First-principles data

PBEsol+SOC + Landauer transport predicts that the fcc Ir(111) junction with an O areal density of 27.8 × 10¹⁸ m⁻² between the two Ir leads (listed from the bottom up, close-packed rows parallel, the two leads twinned) (remark: the same calculation in r2SCAN missed its lab check on sharp joins of pure metals; an idealized interface) has a specific resistance of 1.06 fΩ m², a mean electron reflection probability of 65.7 % and a Landauer conductance per area of 0.6208 ×10¹⁵ S/m². r2SCAN + Landauer transport gives the hcp Ru(0001) / C11b WSi2(110) junction (listed from the bottom up, matched at 3:1 surface cells, strained by up to 2%, close-packed rows parallel) (remark: this method missed its lab check on sharp joins of pure metals; an idealized interface; sensitive to the cell, as the crystal has few channels) a specific resistance of 13.3 fΩ m², a mean electron reflection probability (incident from the lower Ru) of 96.7 %, a mean electron reflection probability (incident from the upper WSi2) of 56.6 % and a Landauer conductance per area of 0.05767 ×10¹⁵ S/m². LAK + Landauer transport gives a junction of two C11b-phase WSi2(110) electrodes with interfacial F at an areal density of 7.1 atoms nm⁻² (listed from the bottom up, close-packed rows parallel) (remark: the same calculation in r2SCAN missed its lab check on sharp joins of pure metals; an idealized interface; sensitive to the cell, as the crystal has few channels; a lower structure may exist) a specific resistance of 12.5 fΩ m², a mean electron reflection probability of 60.9 % and a Landauer conductance per area of 0.04879 ×10¹⁵ S/m². LAK + Landauer transport gives the Σ5 (210)[001] symmetric tilt grain boundary in rock-salt ZrN (remark: the same calculation in r2SCAN missed its lab check on pure metals' clean boundaries) a specific resistance of 1.53 fΩ m², a mean electron reflection probability of 62.8 % and a Landauer conductance per area of 0.4110 ×10¹⁵ S/m². LAK + Landauer transport gives the W/B/W sandwich with bcc (110) leads and an B coverage of 3.5 atoms/nm² (listed from the bottom up, close-packed rows parallel) (remark: the same calculation in r2SCAN missed its lab check on sharp joins of pure metals; an idealized interface) a specific resistance of 0.548 fΩ m², a mean electron reflection probability of 27.7 % and a Landauer conductance per area of 0.5057 ×10¹⁵ S/m². r2SCAN + Landauer transport gives the bcc Mo(110) / 1 atomic plane of rock-salt TiN(001) / bcc Mo(110) junction (listed from the bottom up, matched at 7:5:7 surface cells, strained by up to 2.6%, each crystal's close-packed rows turned from the last one's by 9° then 9°) (remark: this method missed its lab check on sharp joins of pure metals; an idealized interface; a layer is distorted or partly rebuilt) a specific resistance of 1.31 fΩ m², a mean electron reflection probability of 61.5 % and a Landauer conductance per area of 0.4677 ×10¹⁵ S/m². PBEsol + Landauer transport predicts that the MnP-type NiSi(010) / 7 atomic planes of N-terminated rock-salt TiN(111) / bcc Mo(110) junction (listed from the bottom up, matched at 5:19:20 surface cells, strained by up to 3%, close-packed rows parallel) (remark: the same calculation in r2SCAN missed its lab check on sharp joins of pure metals; an idealized interface; a lower structure may exist) has a specific resistance of 4.33 fΩ m², a mean electron reflection probability (incident from the lower NiSi) of 69.0 %, a mean electron reflection probability (incident from the upper Mo) of 84.8 % and a Landauer conductance per area of 0.1777 ×10¹⁵ S/m². LAK + Landauer transport predicts that the bcc Mo/fcc Ir heterointerface with Mo(110) ∥ Ir(111) as the contact planes (the lowest in energy of 3 small samples, listed from the bottom up, matched at 14:15 surface cells, strained by up to 1.1%, each crystal's close-packed rows turned from the last one's by 11°, with about 50% of the atoms exchanged at random between the two interfacial planes) (remark: the same calculation in r2SCAN missed its lab check on sharp joins of pure metals; the mixing is imposed, and needn't be stable) has a specific resistance of 1.24 fΩ m², a mean electron reflection probability (incident from the lower Mo) of 54.5 %, a mean electron reflection probability (incident from the upper Ir) of 72.3 % and a Landauer conductance per area of 0.5131 ×10¹⁵ S/m². PBEsol + Landauer transport predicts that the Σ29 (423)[11-2] symmetric tilt grain boundary in fcc Ag (remark: the same calculation in r2SCAN missed its lab check) has a specific resistance of 0.249 fΩ m², a mean electron reflection probability of 17.8 % and a Landauer conductance per area of 0.7154 ×10¹⁵ S/m². r2SCAN + Landauer transport predicts that the Σ27 (552)[1-10] symmetric tilt grain boundary in CsCl-type RuAl (remark: this method missed its lab check on pure metals' clean boundaries) has a specific resistance of 1.37 fΩ m², a mean electron reflection probability of 65.3 % and a Landauer conductance per area of 0.4779 ×10¹⁵ S/m². r2SCAN + Landauer transport predicts that the hcp Ru(0001) / 12.3 Si atoms per nm² / hcp Ru(0001) junction (listed from the bottom up, close-packed rows parallel) (remark: this method missed its lab check on sharp joins of pure metals; an idealized interface; a lower structure may exist) has a specific resistance of 1.26 fΩ m², a mean electron reflection probability of 68.1 % and a Landauer conductance per area of 0.5417 ×10¹⁵ S/m². PBEsol + Landauer transport gives the Al-terminated θ-CuAl2(110) / C54 TiSi2(001) junction (listed from the bottom up, strained by up to 1.4%, each crystal's close-packed rows turned from the last one's by 1°, with a the shortest axis and c the longest) (remark: the same calculation in r2SCAN missed its lab check on sharp joins of pure metals; an idealized interface; may not be converged; a lower structure may exist) a specific resistance of 3.61 fΩ m², a mean electron reflection probability (incident from the lower CuAl2) of 78.6 %, a mean electron reflection probability (incident from the upper TiSi2) of 62.9 % and a Landauer conductance per area of 0.1962 ×10¹⁵ S/m². PBEsol + Landauer transport predicts that the (11-23) twin boundary in WC-type WC (remark: the same calculation in r2SCAN missed its lab check on pure metals' clean boundaries) has a specific resistance of 8.93 fΩ m², a mean electron reflection probability of 72.2 % and a Landauer conductance per area of 0.08083 ×10¹⁵ S/m². LAK + Landauer transport predicts that the asymmetric 48.9° grain boundary (1 -4 0)/(-10 -2 7) (Σ51) in fcc Al (remark: the same calculation in r2SCAN missed its lab check) has a specific resistance of 0.424 fΩ m², a mean electron reflection probability (incident from the (1 -4 0) grain) of 38.7 %, a mean electron reflection probability (incident from the (-10 -2 7) grain) of 35.5 % and a Landauer conductance per area of 0.8763 ×10¹⁵ S/m². PBEsol + Landauer transport gives the bcc Mo(110) / 28.4 O atoms per nm² / fcc Cu(111) junction (listed from the bottom up, matched at 11:14 surface cells, strained by up to 1.7%, each crystal's close-packed rows turned from the last one's by 4°) (remark: the same calculation in r2SCAN missed its lab check on sharp joins of pure metals; an idealized interface; its magnetic state is unsure) a specific resistance of 4.63 fΩ m², a mean electron reflection probability (incident from the lower Mo) of 84.8 %, a mean electron reflection probability (incident from the upper Cu) of 83.7 % and a Landauer conductance per area of 0.1819 ×10¹⁵ S/m². LAK + Landauer transport predicts that the fcc Rh(111) / one sheet of 2H-MoS2 / fcc Rh(111) junction (listed from the bottom up, matched at 4:3:4 surface cells, strained by up to 1.3%, each crystal's close-packed rows turned from the last one's by 30° then 30°, the two leads twinned, taking the sheet's zigzag rows) (remark: the same calculation in r2SCAN missed its lab check on sharp joins of pure metals; an idealized interface) has a specific resistance of 1.82 fΩ m², a mean electron reflection probability of 80.2 % and a Landauer conductance per area of 0.4411 ×10¹⁵ S/m². r2SCAN + Landauer transport predicts that the Σ3 (110) twist grain boundary in fluorite CoSi2 (remark: this method missed its lab check on pure metals' clean boundaries) has a specific resistance of 1.78 fΩ m², a mean electron reflection probability of 58.7 % and a Landauer conductance per area of 0.3302 ×10¹⁵ S/m². r2SCAN + Landauer transport gives the [010]-tilt symmetric (307) grain boundary in MoSi2 (C11b structure) (remark: this method missed its lab check on pure metals' clean boundaries; sensitive to the cell, as the crystal has few channels; may not be converged) a specific resistance of 10.9 fΩ m², a mean electron reflection probability of 59.9 % and a Landauer conductance per area of 0.05499 ×10¹⁵ S/m². r2SCAN + Landauer transport gives the Σ9 (221)[1-10] symmetric tilt grain boundary in CsCl-type NiAl (remark: this method missed its lab check on pure metals' clean boundaries; a lower structure may exist) a specific resistance of 1.11 fΩ m², a mean electron reflection probability of 54.2 % and a Landauer conductance per area of 0.4860 ×10¹⁵ S/m². LAK + Landauer transport predicts that the a fault with a vector of about [0.25 -0.5 0.25], which began as the Al-rich antiphase boundary on (1 0 1) with displacement vector 1/2[1 -1 0] in L12 Al3Lu (remark: the same calculation in r2SCAN missed its lab check on pure metals' clean boundaries; it slid to another displacement vector as it relaxed) has a specific resistance of 0.760 fΩ m², a mean electron reflection probability of 30.1 % and a Landauer conductance per area of 0.3961 ×10¹⁵ S/m². PBEsol+SOC + Landauer transport predicts that the [1-10] Σ3 asymmetric tilt GB of face-centered cubic Au, boundary plane (22-1)/(001) (remark: the same calculation in r2SCAN missed its lab check) has a specific resistance of 0.224 fΩ m², a mean electron reflection probability (incident from the (22-1) grain) of 16.4 %, a mean electron reflection probability (incident from the (001) grain) of 16.1 % and a Landauer conductance per area of 0.7254 ×10¹⁵ S/m². r2SCAN + Landauer transport gives the fcc Rh(111) junction with an C areal density of 3.6 × 10¹⁸ m⁻² between the two Rh leads (listed from the bottom up, close-packed rows parallel, the two leads aligned) (remark: this method missed its lab check on sharp joins of pure metals; an idealized interface; it has moments that may be an artifact) a specific resistance of 0.124 fΩ m², a mean electron reflection probability of 21.2 % and a Landauer conductance per area of 1.712 ×10¹⁵ S/m². PBEsol + Landauer transport gives the bcc Mo(110) / Sc-terminated CrB-type ScSi(010) junction (listed from the bottom up, matched at 12:6 surface cells, strained by up to 1.7%, close-packed rows parallel) (remark: the same calculation in r2SCAN missed its lab check on sharp joins of pure metals; an idealized interface) a specific resistance of 2.91 fΩ m², a mean electron reflection probability (incident from the lower Mo) of 82.3 %, a mean electron reflection probability (incident from the upper ScSi) of 38.6 % and a Landauer conductance per area of 0.2076 ×10¹⁵ S/m². PBEsol + Landauer transport predicts that the Σ9 (7 7 10)/(-1 -1 14)[1-10] asymmetric tilt grain boundary in bcc Mo (remark: the same calculation in r2SCAN missed its lab check) has a specific resistance of 1.12 fΩ m², a mean electron reflection probability (incident from the (7 7 10) grain) of 58.1 %, a mean electron reflection probability (incident from the (-1 -1 14) grain) of 58.9 % and a Landauer conductance per area of 0.5226 ×10¹⁵ S/m².